First-principles data

monoclinic ZrO2 (P21/c, No. 14), Hf–C complex (Hf_Zr–C_O); PBE0 (remark: C_O–Hf_Zr(+6) may not be converged; C_O(+6) may not be converged); binding energy ((C_O-Hf_Zr)^6+ formed from C_O^6+ + Hf_Zr^0, energy released on pairing): 0.06 eV
ordered Hf0.5Zr0.5O2 (Pc, No. 7), H–Al complex (H_i–Al_Zr), ordered alloy; DFT-HSE06; binding energy ((Al_Zr-H_i)^1+ formed from Al_Zr^0 + H_i^1+, energy released on pairing): 0.28 eV; binding energy ((Al_Zr-H_i)^0 formed from Al_Zr^1- + H_i^1+, energy released on pairing): 0.81 eV; binding energy ((Al_Zr-H_i)^2- formed from Al_Zr^1- + H_i^1-, energy released on pairing): -0.01 eV
wurtzite ZnO (P63mc, No. 186), Si–S complex (Si_Zn–S_O); DFT-r2SCAN; binding energy ((S_O-Si_Zn)^2+ formed from S_O^0 + Si_Zn^2+, energy released on pairing): -0.66 eV
diamond cubic Si (Fd-3m), S on Si's site next to interstitial C; DFT-HSE06 (remark: S_Si–C_i(0) can rearrange into a lower defect; S_Si–C_i(0) has rearranged away from the named sites; S_Si–C_i can rearrange into a lower defect); binding energy ((S_Si-C_i)^0 formed from S_Si^0 + C_i^0, energy released on pairing): 2.75 eV